{"compound": "amorphous InGaZnO4 of low density (5.24 g/cm³)", "system": "O atom (neighbours Ga at 1.91 Å (which has 4 O), Zn at 2.08 Å (5 O), In at 2.16 Å (6 O), In at 2.16 Å (5 O)), defect-free, quenched sample 6, 1 eV broadening, energy scale calibrated to ZnO's measured peak", "method": "LAK with a full core hole on r2SCAN geometries", "remark": "such values missed their lab check; a learned potential made the glass", "O K-edge absorption threshold (taken at a cross-section of 0.25 Mb) [eV]": 532.02, "centre of gravity of the oxygen K-edge X-ray absorption spectrum over 528–548 eV [eV]": 538.76, "position of the 1st of 4 absorption peaks at the O K edge [eV]": 533.5, "O K-edge absorption peak energy (2nd of 4 peaks) [eV]": 535.7, "energy of the 3rd of 4 absorption maxima at the oxygen K edge [eV]": 538.4, "oxygen K-edge absorption peak energy (4th of 4 peaks) [eV]": 545.7}
{"compound": "amorphous In-Ga oxide (In:Ga = 1:2)", "system": "O atom (neighbours Ga at 1.78 Å (which has 4 O), In at 1.97 Å (4 O); 2.92 Å from the defect) at an O vacancy (charge 0; the missing O was bonded to 2 In and 1 Ga; nearest metals In at 1.8 Å, Ga at 1.8 Å, In at 2.5 Å, Ga at 3.6 Å and Ga at 3.6 Å), 1 eV broadening, energy scale calibrated to ZnO's measured peak", "method": "r2SCAN with half a core hole", "remark": "such values missed their lab check; a learned potential made the glass", "O K-edge absorption threshold (taken at a cross-section of 0.25 Mb) [eV]": 530.24, "centre of gravity of the oxygen K-edge X-ray absorption spectrum over 528–548 eV [eV]": 538.42, "position of the 1st of 4 absorption peaks at the O K edge [eV]": 531.0, "O K-edge absorption peak energy (2nd of 4 peaks) [eV]": 534.6, "energy of the 3rd of 4 absorption maxima at the oxygen K edge [eV]": 538.1, "oxygen K-edge absorption peak energy (4th of 4 peaks) [eV]": 540.9}
{"compound": "amorphous Ga-Zn mixed oxide with a molar Ga-to-Zn ratio of 1:5", "system": "O atom (neighbours Ga at 1.87 Å (which has 4 O), Zn at 1.91 Å (3 O), Zn at 2.07 Å (4 O), Zn at 2.10 Å (4 O); 2.84 Å from the defect) at an O vacancy (charge +2; the missing O was bonded to 4 Zn; nearest metals Zn at 1.9 Å, Zn at 2.4 Å, Zn at 2.7 Å, Zn at 2.8 Å and Ga at 3.1 Å), broadened by 1 eV, energy scale aligned to the experimental peak of ZnO", "method": "r2SCAN with a full core hole", "remark": "such values missed their lab check; a learned potential made the glass; includes a lasting rearrangement of the glass", "O K-edge absorption threshold (taken at a cross-section of 0.25 Mb) [eV]": 532.03, "centre of gravity of the oxygen K-edge X-ray absorption spectrum over 528–548 eV [eV]": 538.66, "position of the 1st of 2 absorption peaks at the O K edge [eV]": 535.3, "O K-edge absorption peak energy (2nd of 2 peaks) [eV]": 537.2}
{"compound": "amorphous In-Ga-Zn oxide (In:Ga:Zn = 3:1:1)", "system": "O atom (of those within 4 Å) whose 1s level changes most at an O vacancy (charge 0)", "method": "r2SCAN with half a core hole", "remark": "such values missed their lab check; a learned potential made the glass; some sites may ionize in a larger cell; some sites aren't minima in HSE06; some sites include a lasting rearrangement of the glass", "mean O K-edge absorption onset over the 6 sites bonded to 3 In (cross-section threshold 0.25 Mb, 1 eV broadening, calibrated to the measured ZnO peak) [eV]": 530.48, "onset energy of oxygen K-shell absorption (0.25 Mb crossing, 1 eV spectral broadening, calibrated with the measured ZnO peak, average of the 4 atoms with bonds to 3 In and 1 Ga) [eV]": 531.47, "O K-edge onset for O bonded to 1 In + 1 Ga + 2 Zn (σ = 0.25 Mb, 1 eV broadening, calibrated to expt. ZnO peak, avg. of 3 sites) [eV]": 531.88, "site-averaged O K-edge XANES centroid (31 sites, range 528–548 eV, broadening 1 eV, aligned to the experimental ZnO peak) [eV]": 538.53, "O K-edge XANES centroid energy (min. of 31 sites, range 528–548 eV, broadening 1 eV, calibrated to the expt. ZnO peak) [eV]": 537.81, "O K-edge XANES centroid energy (max. of 31 sites, range 528–548 eV, broadening 1 eV, calibrated to the expt. ZnO peak) [eV]": 539.07}
{"compound": "amorphous In-Ga mixed oxide with a molar In-to-Ga ratio of 2:1", "system": "O atom (neighbours Ga at 1.82 Å (which has 4 O), In at 2.17 Å (6 O), Ga at 2.23 Å (6 O), In at 2.28 Å (6 O)), quenched configuration 5, free of defects, after an energy-lowering rearrangement, broadening width 1 eV, measured ZnO peak used as the energy calibration standard", "method": "r2SCAN with half a core hole", "remark": "such values missed their lab check; a learned potential made the glass", "O K-edge absorption threshold (taken at a cross-section of 0.25 Mb) [eV]": 532.42, "centre of gravity of the oxygen K-edge X-ray absorption spectrum over 528–548 eV [eV]": 538.62, "position of the 1st of 2 absorption peaks at the O K edge [eV]": 535.1, "O K-edge absorption peak energy (2nd of 2 peaks) [eV]": 540.0}
{"compound": "In2O3 in the amorphous state", "system": "random O atom, pristine structure", "method": "r2SCAN with half a core hole", "remark": "such values missed their lab check; a learned potential made the glass", "mean of 56 site-resolved O K-edge NEXAFS onsets (threshold of 0.25 Mb, spectra broadened by 1 eV and calibrated to the experimental peak of ZnO) [eV]": 531.39, "56-site minimum of the O K-shell photoabsorption threshold E_th (0.25 Mb crossing, 1 eV smearing, calibrated to the experimental ZnO peak position) [eV]": 530.79, "highest site-resolved O K-edge NEXAFS onset (56 sites, threshold of 0.25 Mb, spectra broadened by 1 eV and calibrated to the experimental peak of ZnO) [eV]": 532.09, "standard deviation (1σ) of the O K-edge absorption onset over 56 sites [eV]": 0.31, "mean O K-edge absorption onset over the 19 sites bonded to 3 In (cross-section threshold 0.25 Mb, 1 eV broadening, calibrated to the measured ZnO peak) [eV]": 531.16, "mean O K-edge absorption onset over the 37 sites bonded to 4 In (cross-section threshold 0.25 Mb, 1 eV broadening, calibrated to the measured ZnO peak) [eV]": 531.51}
{"compound": "amorphous In-Ga mixed oxide with a molar In-to-Ga ratio of 1:5", "system": "O atom (neighbours Ga at 1.86 Å (which has 5 O), Ga at 1.89 Å (5 O), In at 2.11 Å (6 O)), defect-free quenched configuration #4, spectral broadening 1 eV, measured ZnO peak used as the energy calibration standard", "method": "r2SCAN with a full core hole", "remark": "such values missed their lab check; a learned potential made the glass", "O K-edge absorption threshold (taken at a cross-section of 0.25 Mb) [eV]": 532.30, "centre of gravity of the oxygen K-edge X-ray absorption spectrum over 528–548 eV [eV]": 539.26, "position of the 1st of 3 absorption peaks at the O K edge [eV]": 534.5, "O K-edge absorption peak energy (2nd of 3 peaks) [eV]": 540.6, "energy of the 3rd of 3 absorption maxima at the oxygen K edge [eV]": 547.1}
{"compound": "amorphous phase of In-Ga-Zn-O with 10:1:1 cation stoichiometry", "system": "O atom (neighbours Ga at 1.81 Å (which has 4 O), Zn at 1.88 Å (4 O), In at 2.15 Å (5 O); 3.6 Å from the defect) at an O vacancy (charge 0; the missing O was bonded to 2 In and 1 Ga; nearest metals In at 1.7 Å, Ga at 1.8 Å, In at 2.6 Å, Zn at 3.7 Å and Ga at 3.8 Å), broadened by 1 eV, energy scale aligned to the experimental peak of ZnO", "method": "r2SCAN with half a core hole", "remark": "such values missed their lab check; a learned potential made the glass", "O K-edge absorption threshold (taken at a cross-section of 0.25 Mb) [eV]": 532.28, "centre of gravity of the oxygen K-edge X-ray absorption spectrum over 528–548 eV [eV]": 539.01, "position of the 1st of 2 absorption peaks at the O K edge [eV]": 534.7, "O K-edge absorption peak energy (2nd of 2 peaks) [eV]": 538.4}
{"compound": "amorphous Ga-Zn mixed oxide with a molar Ga-to-Zn ratio of 5:1", "system": "O atom (neighbours Ga at 1.83 Å (which has 4 O), Ga at 1.84 Å (4 O)), defect-free quenched configuration #3, spectral broadening 1 eV, measured ZnO peak used as the energy calibration standard", "method": "r2SCAN with half a core hole", "remark": "such values missed their lab check; a learned potential made the glass", "O K-edge absorption threshold (taken at a cross-section of 0.25 Mb) [eV]": 532.43, "centre of gravity of the oxygen K-edge X-ray absorption spectrum over 528–548 eV [eV]": 538.45, "position of the 1st of 3 absorption peaks at the O K edge [eV]": 534.6, "O K-edge absorption peak energy (2nd of 3 peaks) [eV]": 538.3, "energy of the 3rd of 3 absorption maxima at the oxygen K edge [eV]": 542.1}
{"compound": "amorphous Ga-Zn mixed oxide with a molar Ga-to-Zn ratio of 1:2", "system": "O atom (neighbours Ga at 1.84 Å (which has 4 O), Ga at 1.88 Å (4 O), Zn at 1.95 Å (4 O)), defect-free quenched configuration #4, spectral broadening 1 eV, measured ZnO peak used as the energy calibration standard", "method": "LAK with a full core hole on r2SCAN geometries", "remark": "such values missed their lab check; a learned potential made the glass", "O K-edge absorption threshold (taken at a cross-section of 0.25 Mb) [eV]": 532.68, "centre of gravity of the oxygen K-edge X-ray absorption spectrum over 528–548 eV [eV]": 538.42, "position of the 1st of 2 absorption peaks at the O K edge [eV]": 534.9, "O K-edge absorption peak energy (2nd of 2 peaks) [eV]": 543.7}
{"compound": "amorphous phase of In-Ga-Zn-O with 2:1:2 cation stoichiometry", "system": "O atom (neighbours Zn at 1.90 Å (which has 4 O), In at 2.04 Å (6 O), In at 2.08 Å (5 O)), defect-free quenched configuration #5, spectral broadening 1 eV, measured ZnO peak used as the energy calibration standard", "method": "r2SCAN with half a core hole", "remark": "such values missed their lab check; a learned potential made the glass", "O K-edge absorption threshold (taken at a cross-section of 0.25 Mb) [eV]": 531.54, "centre of gravity of the oxygen K-edge X-ray absorption spectrum over 528–548 eV [eV]": 538.53, "position of the 1st of 4 absorption peaks at the O K edge [eV]": 533.8, "O K-edge absorption peak energy (2nd of 4 peaks) [eV]": 537.8, "energy of the 3rd of 4 absorption maxima at the oxygen K edge [eV]": 540.0, "oxygen K-edge absorption peak energy (4th of 4 peaks) [eV]": 546.6}
{"compound": "amorphous Ga-Zn mixed oxide with a molar Ga-to-Zn ratio of 1:1", "system": "O atom (neighbours Ga at 1.80 Å (which has 4 O), Ga at 1.87 Å (5 O), Ga at 1.88 Å (5 O)), defect-free quenched configuration #2, spectral broadening 1 eV, measured ZnO peak used as the energy calibration standard", "method": "r2SCAN with a full core hole", "remark": "such values missed their lab check; a learned potential made the glass", "O K-edge absorption threshold (taken at a cross-section of 0.25 Mb) [eV]": 533.04, "centre of gravity of the oxygen K-edge X-ray absorption spectrum over 528–548 eV [eV]": 539.45, "position of the 1st of 3 absorption peaks at the O K edge [eV]": 534.7, "O K-edge absorption peak energy (2nd of 3 peaks) [eV]": 539.4, "energy of the 3rd of 3 absorption maxima at the oxygen K edge [eV]": 542.2}
{"compound": "amorphous Ga2O3", "system": "O atom (neighbours Ga at 1.83 Å (which has 4 O), Ga at 1.86 Å (4 O), Ga at 1.92 Å (5 O)), defect-free, quenched sample 5, 1 eV broadening, energy scale calibrated to ZnO's measured peak", "method": "LAK with a full core hole on r2SCAN geometries", "remark": "such values missed their lab check; a learned potential made the glass", "O K-edge absorption threshold (taken at a cross-section of 0.25 Mb) [eV]": 533.28, "centre of gravity of the oxygen K-edge X-ray absorption spectrum over 528–548 eV [eV]": 538.76, "position of the 1st of 2 absorption peaks at the O K edge [eV]": 535.7, "O K-edge absorption peak energy (2nd of 2 peaks) [eV]": 537.7}
{"compound": "amorphous In-Ga-Zn oxide (In:Ga:Zn = 1:4:1)", "system": "O atom (of a hydroxyl; neighbours Ga at 1.87 Å (which has 4 O), In at 2.25 Å (6 O); H at 0.971 Å; 0.97 Å from the defect) at interstitial H (charge +1; as a hydroxyl; nearest metals Ga at 2.3 Å, In at 2.8 Å, Ga at 3.0 Å, Zn at 3.1 Å and Ga at 3.2 Å), 1 eV broadening, energy scale calibrated to ZnO's measured peak", "method": "LAK with a full core hole on r2SCAN geometries", "remark": "such values missed their lab check; a learned potential made the glass; includes a lasting rearrangement of the glass", "O K-edge absorption threshold (taken at a cross-section of 0.25 Mb) [eV]": 533.99, "centre of gravity of the oxygen K-edge X-ray absorption spectrum over 528–548 eV [eV]": 539.05, "position of the 1st of 2 absorption peaks at the O K edge [eV]": 535.8, "O K-edge absorption peak energy (2nd of 2 peaks) [eV]": 537.7}
{"compound": "amorphous In-Zn mixed oxide with a molar In-to-Zn ratio of 2:1", "system": "O atom (of a hydroxyl; neighbours Zn at 2.04 Å (which has 4 O), In at 2.21 Å (6 O), In at 2.27 Å (5 O); H at 0.981 Å; 0.98 Å from the defect) at interstitial H (charge +1; as a hydroxyl; nearest metals Zn at 2.4 Å, Zn at 2.5 Å, In at 2.6 Å, In at 2.7 Å and In at 2.9 Å), broadened by 1 eV, energy scale aligned to the experimental peak of ZnO", "method": "r2SCAN with a full core hole", "remark": "such values missed their lab check; a learned potential made the glass", "O K-edge absorption threshold (taken at a cross-section of 0.25 Mb) [eV]": 533.80, "centre of gravity of the oxygen K-edge X-ray absorption spectrum over 528–548 eV [eV]": 539.09, "position of the 1st of 2 absorption peaks at the O K edge [eV]": 536.4, "O K-edge absorption peak energy (2nd of 2 peaks) [eV]": 546.0}
{"compound": "amorphous In-Zn oxide (In:Zn = 1:2)", "system": "hydroxyl's O at interstitial H (charge +1)", "method": "r2SCAN with half a core hole", "remark": "such values missed their lab check; a learned potential made the glass; some sites aren't minima in HSE06; some sites include a lasting rearrangement of the glass", "onset energy of oxygen K-shell absorption (0.25 Mb crossing, 1 eV spectral broadening, calibrated with the measured ZnO peak, average of the 9 atoms with bonds to 1 In and 2 Zn) [eV]": 533.53, "mean O K-edge absorption onset over the 6 sites bonded to 3 Zn (cross-section threshold 0.25 Mb, 1 eV broadening, calibrated to the measured ZnO peak) [eV]": 533.75, "site-averaged O K-edge XANES centroid (27 sites, range 528–548 eV, broadening 1 eV, aligned to the experimental ZnO peak) [eV]": 540.07, "O K-edge XANES centroid energy (min. of 27 sites, range 528–548 eV, broadening 1 eV, calibrated to the expt. ZnO peak) [eV]": 539.60, "O K-edge XANES centroid energy (max. of 27 sites, range 528–548 eV, broadening 1 eV, calibrated to the expt. ZnO peak) [eV]": 540.61, "1σ spread of the O K-edge absorption centroid over 27 sites [eV]": 0.27}
{"compound": "amorphous phase of In-Ga-Zn-O with 2:1:3 cation stoichiometry", "system": "O atom (neighbours Zn at 1.91 Å (which has 4 O), Zn at 1.91 Å (4 O), Zn at 1.96 Å (4 O), Zn at 2.30 Å (5 O); 2.58 Å from the defect) at an O vacancy (charge +2; the missing O was bonded to 1 In and 2 Zn; nearest metals Zn at 2.2 Å, Zn at 2.3 Å, In at 2.4 Å, Zn at 3.1 Å and In at 3.1 Å), broadened by 1 eV, energy scale aligned to the experimental peak of ZnO", "method": "LAK with a full core hole on r2SCAN geometries", "remark": "such values missed their lab check; a learned potential made the glass", "O K-edge absorption threshold (taken at a cross-section of 0.25 Mb) [eV]": 530.89, "centre of gravity of the oxygen K-edge X-ray absorption spectrum over 528–548 eV [eV]": 538.69, "position of the 1st of 3 absorption peaks at the O K edge [eV]": 534.7, "O K-edge absorption peak energy (2nd of 3 peaks) [eV]": 537.4, "energy of the 3rd of 3 absorption maxima at the oxygen K edge [eV]": 542.3}
{"compound": "amorphous In-Ga-Zn oxide (In:Ga:Zn = 4:1:1)", "system": "O atom (neighbours Ga at 1.94 Å (which has 5 O), In at 2.11 Å (5 O), In at 2.13 Å (5 O)), defect-free, quenched sample 5, 1 eV broadening, energy scale calibrated to ZnO's measured peak", "method": "LAK with a full core hole on r2SCAN geometries", "remark": "such values missed their lab check; a learned potential made the glass", "O K-edge absorption threshold (taken at a cross-section of 0.25 Mb) [eV]": 530.93, "centre of gravity of the oxygen K-edge X-ray absorption spectrum over 528–548 eV [eV]": 538.51, "position of the 1st of 4 absorption peaks at the O K edge [eV]": 531.9, "O K-edge absorption peak energy (2nd of 4 peaks) [eV]": 534.0, "energy of the 3rd of 4 absorption maxima at the oxygen K edge [eV]": 539.2, "oxygen K-edge absorption peak energy (4th of 4 peaks) [eV]": 545.5}
{"compound": "amorphous In-Ga mixed oxide with a molar In-to-Ga ratio of 1:1", "system": "O atom (neighbours Ga at 1.84 Å (which has 4 O), Ga at 1.86 Å (4 O), In at 2.16 Å (5 O); 3.61 Å from the defect) at an O vacancy (charge +2; the missing O was bonded to 1 In and 2 Ga; nearest metals Ga at 1.8 Å, In at 1.9 Å, Ga at 2.9 Å, Ga at 3.2 Å and In at 3.7 Å), broadened by 1 eV, energy scale aligned to the experimental peak of ZnO", "method": "LAK with a full core hole on r2SCAN geometries", "remark": "such values missed their lab check; a learned potential made the glass", "O K-edge absorption threshold (taken at a cross-section of 0.25 Mb) [eV]": 532.37, "centre of gravity of the oxygen K-edge X-ray absorption spectrum over 528–548 eV [eV]": 538.76, "position of the 1st of 3 absorption peaks at the O K edge [eV]": 534.1, "O K-edge absorption peak energy (2nd of 3 peaks) [eV]": 537.2, "energy of the 3rd of 3 absorption maxima at the oxygen K edge [eV]": 542.9}
{"compound": "amorphous In-Zn mixed oxide with a molar In-to-Zn ratio of 1:1", "system": "O atom (neighbours Zn at 1.92 Å (which has 4 O), Zn at 2.00 Å (5 O), In at 2.09 Å (5 O), Zn at 2.16 Å (6 O)), defect-free quenched configuration #6, spectral broadening 1 eV, measured ZnO peak used as the energy calibration standard", "method": "r2SCAN with a full core hole", "remark": "such values missed their lab check; a learned potential made the glass", "O K-edge absorption threshold (taken at a cross-section of 0.25 Mb) [eV]": 532.14, "centre of gravity of the oxygen K-edge X-ray absorption spectrum over 528–548 eV [eV]": 538.30, "position of the 1st of 2 absorption peaks at the O K edge [eV]": 535.2, "O K-edge absorption peak energy (2nd of 2 peaks) [eV]": 537.6}
{"compound": "amorphous phase of In-Ga-Zn-O with 1:1:2 cation stoichiometry", "system": "O atom (of a hydroxyl; neighbours Zn at 1.96 Å (which has 4 O), Zn at 2.00 Å (5 O), In at 2.29 Å (6 O); H at 1.020 Å; 1.02 Å from the defect) at interstitial H (charge +1; as a hydroxyl; nearest metals Zn at 2.4 Å, Zn at 2.4 Å, Zn at 2.5 Å, In at 2.7 Å and Zn at 2.8 Å), broadened by 1 eV, energy scale aligned to the experimental peak of ZnO", "method": "LAK with a full core hole on r2SCAN geometries", "remark": "such values missed their lab check; a learned potential made the glass; includes a lasting rearrangement of the glass", "O K-edge absorption threshold (taken at a cross-section of 0.25 Mb) [eV]": 533.30, "centre of gravity of the oxygen K-edge X-ray absorption spectrum over 528–548 eV [eV]": 539.71, "position of the 1st of 2 absorption peaks at the O K edge [eV]": 535.3, "O K-edge absorption peak energy (2nd of 2 peaks) [eV]": 539.8}
{"compound": "amorphous phase of In-Ga-Zn-O with 4:2:3 cation stoichiometry", "system": "O atom (neighbours Ga at 1.90 Å (which has 4 O), Zn at 2.06 Å (4 O), In at 2.10 Å (4 O), In at 2.29 Å (5 O); 2.2 Å from the defect) at an O vacancy (charge +2; the missing O was bonded to 2 In, 1 Ga and 1 Zn; nearest metals In at 2.1 Å, Zn at 2.3 Å, Ga at 2.5 Å, In at 2.7 Å and In at 3.4 Å), broadened by 1 eV, energy scale aligned to the experimental peak of ZnO", "method": "LAK with a full core hole on r2SCAN geometries", "remark": "such values missed their lab check; a learned potential made the glass", "O K-edge absorption threshold (taken at a cross-section of 0.25 Mb) [eV]": 531.93, "centre of gravity of the oxygen K-edge X-ray absorption spectrum over 528–548 eV [eV]": 538.39, "position of the 1st of 4 absorption peaks at the O K edge [eV]": 534.2, "O K-edge absorption peak energy (2nd of 4 peaks) [eV]": 536.6, "energy of the 3rd of 4 absorption maxima at the oxygen K edge [eV]": 539.4, "oxygen K-edge absorption peak energy (4th of 4 peaks) [eV]": 542.6}
{"compound": "amorphous In-Ga-Zn oxide (In:Ga:Zn = 2:3:1)", "system": "O atom (neighbours Ga at 1.82 Å (which has 4 O), Ga at 1.85 Å (5 O), Zn at 1.94 Å (4 O)), defect-free, quenched sample 3, 1 eV broadening, energy scale calibrated to ZnO's measured peak", "method": "LAK with a full core hole on r2SCAN geometries", "remark": "such values missed their lab check; a learned potential made the glass", "O K-edge absorption threshold (taken at a cross-section of 0.25 Mb) [eV]": 532.83, "centre of gravity of the oxygen K-edge X-ray absorption spectrum over 528–548 eV [eV]": 538.66, "position of the 1st of 2 absorption peaks at the O K edge [eV]": 535.2, "O K-edge absorption peak energy (2nd of 2 peaks) [eV]": 546.5}
{"compound": "amorphous phase of In-Ga-Zn-O with 1:1:4 cation stoichiometry", "system": "O atom (neighbours Zn at 1.94 Å (which has 4 O), Zn at 1.98 Å (4 O), Zn at 2.01 Å (4 O), Zn at 2.17 Å (5 O); 2.06 Å from the defect) at an O vacancy (charge +2; the missing O was bonded to 4 Zn; nearest metals Zn at 1.9 Å, Zn at 2.0 Å, Zn at 2.2 Å, Zn at 2.5 Å and Zn at 3.4 Å), broadened by 1 eV, energy scale aligned to the experimental peak of ZnO", "method": "r2SCAN with a full core hole", "remark": "such values missed their lab check; a learned potential made the glass; includes a lasting rearrangement of the glass", "O K-edge absorption threshold (taken at a cross-section of 0.25 Mb) [eV]": 531.51, "centre of gravity of the oxygen K-edge X-ray absorption spectrum over 528–548 eV [eV]": 538.66, "position of the 1st of 2 absorption peaks at the O K edge [eV]": 535.3, "O K-edge absorption peak energy (2nd of 2 peaks) [eV]": 543.7}